First-principles data

crystal & space group & case & method & result \\
\hline
CrIBr2 & - & sheet & WC & electron affinity χ 4.5 eV \\
In2Al2PSb3 & P3m1 & Cd substituting for Al (next to 4 Sb), 12.5% Cd & PBEsol & calculated E$_{LUMO}$ − E$_{HOMO}$ 0.000 eV \\
orthorhombic Ba$_2$ScTaO$_6$ & Pmm2, #25 & neutral H in an interstitial position, 30-atom cell, μ$_i$ = μ$_i$(pure element) & MACE-MPA-0 (machine-learned potential) & formation energy 0.3 eV \\
AlB6N7 & R3 & C substituting for N (site 2 of 3), 1 in 28 & rVV10 & substitution energy E$_{sub}$ 4.1 eV \\
GaAlNAs & P3m1 & - & rev-vdW-DF2 & average DOS within approximately ±0.2 eV of the Fermi level 0.139 states/eV per atom \\
β-Si$_3$N$_4$ & - & C replacing N (site 1 of 2), substitution level 1/16 & revPBE & net spin magnetic moment per cell 1 μB; largest single-site spin moment (m$_{max}$) 0.544 μB \\
orthorhombic CoCuSi$_2$ & Pmc2$_1$, #26 & - & AM05 & calculated energy gap 0.0 eV \\
monoclinic KSbS$_2$ & C2/c, #15 & neutral Sb-site vacancy, 32 atoms per supercell & PBE & average outward displacement of the defect's nearest neighbors 1.114 Å; maximum atomic displacement in the host lattice 1.304 Å \\